Computed values

* HfSi [Cmcm]: DFT (PBE) density of states within about 0.4 eV of the Fermi energy 0.361 states/eV per atom
* CrFeNi2P2 [P-62m], under biaxial strain of -1.5% in the (0001) plane: PET-OMat-S (machine-learned potential) strain-induced change in total energy 2.773 meV atom⁻¹, average of the two in-plane principal stresses (tension taken as positive) -3.400 GPa